Simulation summary

r2SCAN+rVV10 predicts that Ca4SbNSe (space group Cmcm, No. 63) has a field gradient Vzz (Sb) of -7.72 ×10²¹ V/m², a field gradient's asymmetry (Sb) of 0.20, a quadrupole coupling size (Sb) of 101 MHz, a highest NQR line (Sb) of 30.2 MHz, a field gradient Vzz (N) of 1.84 ×10²¹ V/m² and a field gradient's asymmetry (N) of 0.00. r2SCAN+rVV10 gives Tl5I5Br (space group C2/m, No. 12) a field gradient Vzz (Br) of -1.41 ×10²¹ V/m², a field gradient's asymmetry (Br) of 0.80, a quadrupole coupling size (Br) of 10.5 MHz and a highest NQR line (Br) of 5.80 MHz. r2SCAN+rVV10 predicts that LaO(NO3) (space group Pcca, No. 54) has a field gradient Vzz (La) of 9.11 ×10²¹ V/m², a field gradient's asymmetry (La) of 0.64, a quadrupole coupling size (La) of 45.4 MHz, a highest NQR line (La) of 9.30 MHz, a field gradient Vzz (N) of 0.92 ×10²¹ V/m² and a field gradient's asymmetry (N) of 0.52. r2SCAN predicts that ordered Mg0.5Zn4.5Ag (space group P6/mmm, No. 191) has a field gradient Vzz (Mg) of -0.21 ×10²¹ V/m², a field gradient's asymmetry (Mg) of 0.00, a quadrupole coupling size (Mg) of 1.02 MHz, a highest NQR line (Mg) of 0.305 MHz, a field gradient Vzz (Ag) of 3.60 ×10²¹ V/m² and a field gradient's asymmetry (Ag) of 0.00. r2SCAN gives Zr8Fe2Zn (space group C2/m, No. 12) a field gradient Vzz (Fe) of 3.73 ×10²¹ V/m², a field gradient's asymmetry (Fe) of 0.81, a field gradient Vzz (Zn) of 2.12 ×10²¹ V/m², a field gradient's asymmetry (Zn) of 0.69, a quadrupole coupling size (Zn) of 6.26 MHz and a highest NQR line (Zn) of 1.74 MHz. r2SCAN+U predicts that Mg2CrNb2O8 (space group C2/c, No. 15) has a field gradient Vzz (Mg) of 1.44 ×10²¹ V/m², a field gradient's asymmetry (Mg) of 0.53, a quadrupole coupling size (Mg) of 6.92 MHz, a highest NQR line (Mg) of 1.98 MHz, a field gradient Vzz (Cr) of 6.80 ×10²¹ V/m² and a field gradient's asymmetry (Cr) of 0.00. r2SCAN gives ZnIn2GaSn2 (space group Ibam, No. 72) a field gradient Vzz (Sn) of 3.33 ×10²¹ V/m² and a field gradient's asymmetry (Sn) of 0.83. r2SCAN predicts that Cs2Pb(OH)6 (space group R-3, No. 148) has a field gradient Vzz (O) of -11.9 ×10²¹ V/m², a field gradient's asymmetry (O) of 0.89, a quadrupole coupling size (O) of 7.36 MHz, a highest NQR line (O) of 1.98 MHz, a field gradient Vzz (H) of 3.95 ×10²¹ V/m² and a field gradient's asymmetry (H) of 0.04.